Computed values

## rhombohedral Zn<sub>7</sub>S<sub>2</sub>Te<sub>5</sub> [No. 160]
PBEsol results
elastic tensor component C<sub>13</sub>: 32.71 GPa
elastic tensor component C<sub>33</sub>: 104.7 GPa
elastic tensor component C<sub>44</sub>: 22.28 GPa
polycrystalline Poisson's ratio ν (Hill average): 0.300
polycrystalline longitudinal sound velocity: 4.051 km/s
aggregate shear-wave velocity V<sub>S</sub>: 2.166 km/s

## trigonal Zr<sub>2</sub>CN<sub>4</sub> [No. 164]
r2SCAN results
elastic tensor component C<sub>13</sub>: 115.0 GPa
elastic tensor component C<sub>33</sub>: 325.4 GPa
elastic tensor component C<sub>44</sub>: 12.90 GPa
polycrystalline Poisson's ratio ν (Hill average): 0.412
polycrystalline longitudinal sound velocity: 6.724 km/s
aggregate shear-wave velocity V<sub>S</sub>: 2.605 km/s

## trigonal NaIrSe<sub>2</sub> [No. 164]
PBEsol results
elastic tensor component C<sub>13</sub>: 36.74 GPa
elastic tensor component C<sub>33</sub>: 71.88 GPa
elastic tensor component C<sub>44</sub>: 24.86 GPa
polycrystalline Poisson's ratio ν (Hill average): 0.275
polycrystalline longitudinal sound velocity: 3.779 km/s
aggregate shear-wave velocity V<sub>S</sub>: 2.104 km/s

## tetragonal K<sub>2</sub>AlH<sub>5</sub> [No. 123]
PBEsol results
elastic tensor component C<sub>13</sub>: 11.33 GPa
elastic tensor component C<sub>33</sub>: 68.08 GPa
elastic tensor component C<sub>44</sub>: 17.26 GPa
polycrystalline Poisson's ratio ν (Hill average): 0.205
polycrystalline longitudinal sound velocity: 5.314 km/s
aggregate shear-wave velocity V<sub>S</sub>: 3.237 km/s

## rhombohedral CaCu<sub>2</sub>Al [No. 166]
PBEsol results
elastic tensor component C<sub>13</sub>: 20.04 GPa
elastic tensor component C<sub>33</sub>: 80.22 GPa
elastic tensor component C<sub>44</sub>: 18.37 GPa
directionally averaged bare plasma frequency: 6.501 eV
unscreened plasma energy in the basal plane: 7.379 eV
unscreened plasma frequency along c: 4.231 eV

## MgScNi [I4mm]
PBEsol results
elastic tensor component C<sub>13</sub>: 52.76 GPa
elastic tensor component C<sub>33</sub>: 74.21 GPa
elastic tensor component C<sub>44</sub>: 46.34 GPa
directionally averaged bare plasma frequency: 4.599 eV
unscreened plasma energy in the basal plane: 4.485 eV
unscreened plasma frequency along c: 4.817 eV

## rhombohedral ordered In<sub>0.8</sub>Ga<sub>0.2</sub>P [No. 160]
PBEsol results
elastic tensor component C<sub>13</sub>: 39.12 GPa
elastic tensor component C<sub>33</sub>: 133.8 GPa
elastic tensor component C<sub>44</sub>: 30.47 GPa
polycrystalline Poisson's ratio ν (Hill average): 0.285
theoretical Vickers hardness (H<sub>v</sub>, empirical model): 5.216 GPa
polycrystalline longitudinal sound velocity: 4.966 km/s

## trigonal Ga<sub>4</sub>AlBP<sub>6</sub> [No. 156]
PBEsol results
elastic tensor component C<sub>13</sub>: 46.44 GPa
elastic tensor component C<sub>33</sub>: 201.6 GPa
elastic tensor component C<sub>44</sub>: 49.36 GPa
polycrystalline Poisson's ratio ν (Hill average): 0.252
theoretical Vickers hardness (H<sub>v</sub>, empirical model): 8.242 GPa
polycrystalline longitudinal sound velocity: 6.662 km/s

## rhombohedral Y<sub>2</sub>Sc<sub>3</sub>AgSe<sub>8</sub> [No. 160]
PBEsol results
elastic tensor component C<sub>13</sub>: 49.76 GPa
elastic tensor component C<sub>33</sub>: 99.05 GPa
elastic tensor component C<sub>44</sub>: 10.04 GPa
polycrystalline Poisson's ratio ν (Hill average): 0.401
polycrystalline longitudinal sound velocity: 4.035 km/s
aggregate shear-wave velocity V<sub>S</sub>: 1.642 km/s

## trigonal Sc<sub>3</sub>Al<sub>2</sub>GaN<sub>6</sub> [No. 156]
PBEsol results
elastic tensor component C<sub>13</sub>: 128.4 GPa
elastic tensor component C<sub>33</sub>: 179.2 GPa
elastic tensor component C<sub>44</sub>: 65.94 GPa
polycrystalline Poisson's ratio ν (Hill average): 0.332
polycrystalline longitudinal sound velocity: 7.950 km/s
aggregate shear-wave velocity V<sub>S</sub>: 3.985 km/s

## tetragonal AgCu<sub>2</sub>VSe<sub>4</sub> [No. 111]
PBEsol results
elastic tensor component C<sub>13</sub>: 17.44 GPa
elastic tensor component C<sub>33</sub>: 63.91 GPa
elastic tensor component C<sub>44</sub>: 11.72 GPa
polycrystalline Poisson's ratio ν (Hill average): 0.286
polycrystalline longitudinal sound velocity: 3.277 km/s
aggregate shear-wave velocity V<sub>S</sub>: 1.795 km/s

## Sc2MnCo2Sn [P-3m1]
PBEsol results
elastic tensor component C<sub>13</sub>: 60.13 GPa
elastic tensor component C<sub>33</sub>: 210.3 GPa
elastic tensor component C<sub>44</sub>: 53.69 GPa
maximum site-projected spin moment: 2.946 Bohr magnetons
polycrystalline Poisson's ratio ν (Hill average): 0.279
polycrystalline longitudinal sound velocity: 5.100 km/s

## trigonal HgZn<sub>5</sub>S<sub>4</sub>Se<sub>2</sub> [No. 156]
PBEsol results
elastic tensor component C<sub>13</sub>: 44.31 GPa
elastic tensor component C<sub>33</sub>: 130.8 GPa
elastic tensor component C<sub>44</sub>: 24.35 GPa
polycrystalline Poisson's ratio ν (Hill average): 0.322
polycrystalline longitudinal sound velocity: 4.488 km/s
aggregate shear-wave velocity V<sub>S</sub>: 2.299 km/s

## tetragonal Ir<sub>2</sub>CuZn [No. 99]
r²SCAN+rVV10 results
elastic tensor component C<sub>13</sub>: 185.9 GPa
elastic tensor component C<sub>33</sub>: 221.6 GPa
elastic tensor component C<sub>44</sub>: 125.1 GPa
polycrystalline Poisson's ratio ν (Hill average): 0.303
polycrystalline longitudinal sound velocity: 4.708 km/s
aggregate shear-wave velocity V<sub>S</sub>: 2.502 km/s

## tetragonal Hf<sub>2</sub>TaIn [No. 123]
PBEsol results
elastic tensor component C<sub>13</sub>: 100.5 GPa
elastic tensor component C<sub>33</sub>: 143.4 GPa
elastic tensor component C<sub>44</sub>: 87.13 GPa
directionally averaged bare plasma frequency: 4.463 eV
unscreened plasma energy in the basal plane: 4.999 eV
unscreened plasma frequency along c: 3.126 eV

## AuPdCuSn [I-4m2]
PBEsol results
elastic tensor component C<sub>13</sub>: 141.7 GPa
elastic tensor component C<sub>33</sub>: 167.9 GPa
elastic tensor component C<sub>44</sub>: 35.84 GPa
directionally averaged bare plasma frequency: 7.179 eV
unscreened plasma energy in the basal plane: 6.803 eV
unscreened plasma frequency along c: 7.878 eV

## tetragonal Nb<sub>2</sub>RuNi [No. 123]
PBEsol results
elastic tensor component C<sub>13</sub>: 200.7 GPa
elastic tensor component C<sub>33</sub>: 336.1 GPa
elastic tensor component C<sub>44</sub>: 103.1 GPa
polycrystalline Poisson's ratio ν (Hill average): 0.364
polycrystalline longitudinal sound velocity: 5.729 km/s
aggregate shear-wave velocity V<sub>S</sub>: 2.646 km/s

## rhombohedral Ca<sub>4</sub>N<sub>2</sub>HI [No. 166]
PBEsol results
elastic tensor component C<sub>13</sub>: 23.51 GPa
elastic tensor component C<sub>33</sub>: 81.89 GPa
elastic tensor component C<sub>44</sub>: 30.75 GPa
polycrystalline Poisson's ratio ν (Hill average): 0.217
polycrystalline longitudinal sound velocity: 5.506 km/s
aggregate shear-wave velocity V<sub>S</sub>: 3.308 km/s

## In2BiS [R-3m]
r2SCAN results
remark: doubtful: it relaxed to a cell whose proportions differ from the given one's by over 8%
elastic tensor component C<sub>13</sub>: 44.36 GPa
elastic tensor component C<sub>33</sub>: 72.25 GPa
elastic tensor component C<sub>44</sub>: 22.02 GPa
polycrystalline Poisson's ratio ν (Hill average): 0.372
polycrystalline longitudinal sound velocity: 3.164 km/s
aggregate shear-wave velocity V<sub>S</sub>: 1.428 km/s

## rhombohedral LaInS<sub>2</sub> [No. 166]
r2SCAN results
elastic tensor component C<sub>13</sub>: 28.41 GPa
elastic tensor component C<sub>33</sub>: 61.44 GPa
elastic tensor component C<sub>44</sub>: 18.43 GPa
polycrystalline Poisson's ratio ν (Hill average): 0.294
polycrystalline longitudinal sound velocity: 3.876 km/s
aggregate shear-wave velocity V<sub>S</sub>: 2.092 km/s

## tetragonal Ca<sub>2</sub>SeF<sub>2</sub> [No. 139]
PBEsol results
elastic tensor component C<sub>13</sub>: 32.65 GPa
elastic tensor component C<sub>33</sub>: 123.4 GPa
elastic tensor component C<sub>44</sub>: 15.28 GPa
polycrystalline Poisson's ratio ν (Hill average): 0.308
polycrystalline longitudinal sound velocity: 5.199 km/s
aggregate shear-wave velocity V<sub>S</sub>: 2.736 km/s

## NaSnP [R3m]
PBEsol results
elastic tensor component C<sub>13</sub>: 12.49 GPa
elastic tensor component C<sub>33</sub>: 49.62 GPa
elastic tensor component C<sub>44</sub>: 3.81 GPa
polycrystalline Poisson's ratio ν (Hill average): 0.319

## SrMgTe2 [R-3m]
PBEsol results
elastic tensor component C<sub>13</sub>: 28.85 GPa
elastic tensor component C<sub>33</sub>: 71.86 GPa
elastic tensor component C<sub>44</sub>: 26.91 GPa
polycrystalline Poisson's ratio ν (Hill average): 0.270
polycrystalline longitudinal sound velocity: 3.830 km/s
aggregate shear-wave velocity V<sub>S</sub>: 2.151 km/s

## tetragonal RbLiMgSe<sub>2</sub> [No. 119]
PBEsol results
elastic tensor component C<sub>13</sub>: 14.31 GPa
elastic tensor component C<sub>33</sub>: 42.18 GPa
elastic tensor component C<sub>44</sub>: 8.51 GPa
polycrystalline Poisson's ratio ν (Hill average): 0.271
polycrystalline longitudinal sound velocity: 3.514 km/s
aggregate shear-wave velocity V<sub>S</sub>: 1.969 km/s